InGaZnO$_4$ (amorphous), O atom (bonded to 2 In and 1 Ga; 3.75 Å from the defect) at interstitial H (charge -1; as H on metal; nearest metals Zn at 1.6 Å, Zn at 1.7 Å, Zn at 3.0 Å, Ga at 3.1 Å and Zn at 3.2 Å) by HSE06 on r2SCAN geometries (remark: such values missed their lab check; a learned potential made the glass; usually not the lowest form at this charge) -> ¹⁷O quadrupolar coupling constant C_Q 4.24 MHz